DFT results

Crystal  Space group  Method  Remark  ΔEf [eV/atom]  experimental value
BaSe₃  #12  PBEsol+SOC  doubtful: it includes the strain energy of another functional's geometry  -1.0  -
FeCo3B2  Fmm2  r²SCAN  -  -0.2  -
AuAg₄Sn  #12  HSE  -  0.0  -
BaRhZn₂  #166  r2SCAN+SOC  -  -0.4  -
Li2HgGeS2Te2  C2  r²SCAN  -  -0.7  -
Al₃PAsSb  #8  r2SCAN+rVV10  doubtful: it includes the strain energy of another functional's geometry  -0.5  -
HgCu3O2  P2  optB88-vdW  doubtful: it includes the strain energy of another functional's geometry  -0.4  -
RhNiCu2  Pmm2  r²SCAN  -  0.1  -
P2Se5  Fdd2  GGA-PBEsol  -  0.0  -
V₃B₄  #71  WC  doubtful: it includes the strain energy of another functional's geometry  -0.9  formation enthalpy = -486.6 kJ/mol (298 K)
AgAu₅Zn₂  #139  PET-MAD-S 1.6 (machine-learned potential)  -  -0.1  -
SrTiPt₂In  #119  rVV10  doubtful: it includes the strain energy of another functional's geometry  -0.7  -
K2Pt3Te4  Fmmm  HSE  -  -0.8  -
VMn₃  #221  SevenNet-0 (machine-learned potential)  -  -0.1  -
La₂GeCN₄F₂  #12  GGA-PBEsol  -  -1.4  -
LaAuTe2  Pnnm  GGA-PBEsol  -  -0.9  -